KCN6O2 (P-1), (010) surface, 12.1 Å film by HSE → calculated band gap Eg 4.61 eV
α-MoB2 (P6/mmm), (11-20) surface, 6.0 Å film by GGA-PBEsol → calculated band gap Eg 0.00 eV; vs measured: bulk MoB2 (hexagonal, P6/mmm): band gap 0 eV (metallic, no gap)
(10-10) Ga₃Rh₂Ru surface (P-3m1), 11.0 Å film by HSEsol → calculated band gap Eg 0.00 eV
CuInPt₂ (I4/mmm) by r²SCAN → calculated band gap Eg 0.00 eV
La4PtSeTeS (Imma) by HSE → calculated band gap Eg 0.00 eV
AuLa₂Rh₂ (P4/mbm) by HSE → calculated band gap Eg 0.00 eV
ordered Sr₀.₅Ca₀.₅Ru₂Ga₅ (C2/m) by HISS → calculated band gap Eg 0.00 eV
Zr3CP (Cmcm), (100) surface, 6.9 Å film by r²SCAN → calculated band gap Eg 0.00 eV